First-principles data

Within r2SCAN+rVV10, Ba$_2$Cl$_5$Rb (space group Immm, orthorhombic) is found to have a calculated electronic band gap of 5.0 eV.